{"formula": "Si(100)-(2×1):Cl with one Cl on each dimer atom", "case": "etch step (*Ge)SiCl3 + HCl(g) → *GeH + SiCl4(g) (HCl breaking the last Si-Ge back bond; once the site has reacted with 2 Cl2; Ge in place of two of the site's Si neighbours), surface unit cell of 1.18 nm²", "xc": "RPBE//r2SCAN+rVV10", "remark": "r2SCAN+rVV10 missed its lab check on barriers; a higher saddle may lie on the way; a lower path may exist; includes the strain of a crowded layer; other bonds change too", "activation energy barrier, intermediate as reference [eV]": 3.82, "transition-state energy relative to the separated reactants [eV]": 0.19, "backward barrier from the adsorbed product state [eV]": 3.96}
{"formula": "amorphous SiO₂ with 4.1 OH/nm²", "case": "reaction O-H* + O-AlMeCl* → (O)2AlCl* + CH4 (later ligand exchange; following O-H* + AlMe2Cl → O-AlMeCl* + CH4; the grafted Al is bonded to one O and one OH of the surface), surface cell area 1.45 nm²", "xc": "r2SCAN+rVV10", "remark": "this method missed its lab check on barriers; one patch of a glass that a learned potential made", "activation energy [eV]": 1.31, "backward barrier from the adsorbed products [eV]": 1.51}